Simulation summary

With LAK on r2SCAN geometries, we obtain for a Zn atom (with a share of the trapped electrons; neighbours O at 1.95, 1.97 and 2.01 Å; nearest metal In at 2.65 Å; 4.96 Å from the defect) at interstitial H (charge -1; as a hydroxyl; nearest metals Zn at 2.3 Å, In at 2.5 Å, In at 2.6 Å, In at 2.8 Å and In at 2.8 Å) in amorphous oxide of In and Zn in the atomic ratio 1:1 (remark: such values missed their lab check; a learned potential made the glass; metals trap two of the electrons, and in HSE06 such forms are almost never as stable as charge +1; includes a lasting rearrangement of the glass) a C_Q(⁶⁷Zn) of -13.8 MHz and a η (EFG) of 0.78.
Calculations on Al$_2$O$_3$ on Ge(001) (interface 1, the upper (001) face of Ge against Al2O3) with HISS (remark: one small model of the interface; the same calculation in HSE06 missed its lab check) yield a VBO, Ge relative to a-Al$_2$O$_3$, E$_v$(Ge) − E$_v$(a-Al$_2$O$_3$) of 2.70 eV and an E$_{CBM}$(a-Al$_2$O$_3$) − E$_{CBM}$(Ge) of 2.88 eV.
Calculations on the aqueous cleavage of the Si-O bond of Si(NHSiH3)2(OH)-OSiH3 (a cluster model of silicon oxynitride) by water (3 further explicit waters, in pure water, associative path) with ωB97M-V/C-PCM//B3LYP-D4 (remark: this method missed its lab check) yield a Gibbs free energy barrier at 25 °C (largest rise from the reactants or any preceding minimum) of 95.1 kJ/mol and a decadic logarithm of the Eyring–Polanyi rate per bond in s⁻¹ at 25 °C in neat water of -3.9.
With r2SCAN, we obtain for an O atom (bonded to 2 In, 1 Ga and 1 Zn; 3.28 Å from the defect) at an O vacancy holding one H (charge -1; as H on metal; the missing O was bonded to 2 In and 1 Ga; nearest metals In at 1.9 Å, In at 2.5 Å, Ga at 3.1 Å, Ga at 3.7 Å and Ga at 3.8 Å) in glassy InGaZnO$_4$ (remark: such values missed their lab check; a learned potential made the glass; it may ionize in a larger cell; metals trap two of the electrons, and in HSE06 such forms are almost never as stable as charge +1; the sign means little, as η is near 1) a C_Q(¹⁷O) of -2.91 MHz and a η (EFG) of 0.92.
Calculations on the isolated neutral Ru–La diatomic system (lowest state found, head-on (180° c.m. scattering), c.m. energies) with scalar-relativistic MP2 (remark: not checked against measurements; less sure, as one determinant describes the pair poorly; far from CCSD(T), as second order isn't enough) yield an apsis of the collision at 1 eV of 1.652 Å and an apsis of the collision at 3 eV of 1.618 Å.
Calculations on the etch step *Sr + *OH + HF(g) → *Sr-F + H2O(g) (HF turning OH into H2O, with its F going to Sr; once the site has reacted with 1 HF) on tetragonal SrTiO$_3$(001) exposing a bare SrO surface plane (cell area 1.21 nm²) with rev-vdW-DF2//r2SCAN+rVV10 (remark: not checked against measurements) yield an E$_{ads}$ of the reactant prior to reaction (more negative = stronger binding) of -1.12 eV, a reaction energy from the separated reactants to the separated products of -0.42 eV, a ΔE from separated reactants to adsorbed products, prior to desorption of -1.35 eV and an energy to desorb the gaseous product of 0.94 eV.
With rev-vdW-DF2, we obtain for β-Ta$_2$H a maximum phonon frequency without non-analytical term correction (NAC) of 1426 cm⁻¹, a zero-point energy of 0.095 eV atom⁻¹ and a molar vibrational entropy at 298 K (per mole of formula units) of 75.9 J/(mol K).
With B2GP-PLYP-D3(BJ)//ωB97X-D3(BJ), we obtain for the gas-phase dissociative ionization e⁻ + SiF4(PMe3) → SiF4 + PMe3⁺ + 2 e⁻ (remark: not checked against measurements) a thermochemical threshold E$_{th}$(0 K) of 7.86 eV.
With PBEsol on HSE06 geometries, we obtain for the model's 50 O atoms bonded to two Si in the amorphous SiO2 in a stack of amorphous Y$_2$O$_3$ film on amorphous SiO$_2$ (remark: atoms' shifts narrowly missed their lab check; one small model of the interface; includes this model's interface dipole) an average O 1s binding-energy shift in the initial-state approximation, referenced to the mean of the oxygen atoms inside the amorphous Y$_2$O$_3$ of 1.38 eV, an initial-state O 1s XPS shift (minimum, referenced to the average peak position inside the amorphous Y$_2$O$_3$ film) of 1.02 eV and an O 1s ΔBE_max (initial state, vs. a-Y$_2$O$_3$ interior mean) of 2.24 eV.
Calculations on the gas-phase dissociative electron attachment e⁻ + TiCl2(NEt2) → TiCl(NEt2)⁻ (rearranged) + Cl with r2SCAN-D4//ωB97X-D3(BJ) (remark: not checked against measurements) yield a thermochemical threshold E$_{th}$(0 K) of 4.39 eV.
With r2SCAN+rVV10, we obtain for the etch step (*Ge)(*Si)(*SiCl)GeCl + HCl(g) → (*Ge)(*SiCl)GeCl2 + *SiH (HCl breaking the Ge-Si back bond) on chlorine-passivated Si$_{0.5}$Ge$_{0.5}$(100)-2×1 surface with a single Cl bonded to every dimer atom (at the Ge that starts bonded to Cl at 2.16, Si at 2.41, Si at 2.47 and Ge at 2.44 Å, whose 2.41 Å bond breaks, 1.22 nm² cell) (remark: one random arrangement of the alloy; other bonds change too; the product probably lies well above its usual form) a shift in the cell's outward dipole moment in the adsorbed-product state, referenced to the surface before the step of 0.03 e Å.
Calculations on the reaction Ta(NH3)Cl* → Ta(NH3)* + Cl* on N-terminated ε-TaN(10-11) with optB88-vdW//rev-vdW-DF2 (remark: the same calculation in rev-vdW-DF2 missed its lab check) yield a reaction barrier measured from the adsorbed reactant of 0.60 eV.
With ωB97M-V/SMD//B3LYP-D4, we obtain for the first transition state in the aqueous cleavage of the Si-O bond of Si(OH)3-OSn(OH)3 (a cluster model of a silicate of Sn) by water (3 further explicit waters, in pure water, associative path; at this point: Si-O forms and H transfer) a Wiberg bond index of the Si–O bond to the leaving group of 0.58, an IAO-derived charge of the silicon center of 1.88 e, a q$_{IAO}$(leaving O) of -0.85 e and a Si-O WBO (bond being formed) of 0.46.
Calculations on the band of the N-H stretch of weakly hydrogen-bonded NH bonded to Hf and Si (one mode per cell) at the reacting site after the step N-H* + Hf(NMe2)4 → N-Hf(NMe2)3* + HNMe2 on β-Si$_3$N$_4$(0001) functionalized with NH$_2$ at 6.0/nm² and NH at 6.0/nm² (simulation cell of 1.5 nm²) with r2SCAN+rVV10 (remark: not checked against measurements; the product may have lower forms) yield an out-of-plane IR intensity per cell of 4.2 km/mol.
With LDA on r2SCAN+rVV10 geometries, we obtain for substitutional Al_Hf defect at the (100) 180° domain wall of Pca2_1 Hf$_{0.5}$Zr$_{0.5}$O$_2$ (with the tetragonal pattern reversed and the polar layers in register, cations ordered in planes that alternate along c, charge -1, defect at (0, 0, 0) of the non-polar parent's cell, one defect per 51 Å² of wall, wall moving with oxygen crossing the cation plane) (remark: not checked against measurements) an E$_b$ of the pristine domain wall (same wall area) of 0.138 eV.
Calculations on the dissociation of adsorbed CH$_3$ into adsorbed CH$_2$ and H on Ru(10-15) with optB88-vdW//rev-vdW-DF2 (remark: the same calculation in rev-vdW-DF2 missed its lab check) yield a reaction barrier measured from the adsorbed reactant of 0.61 eV.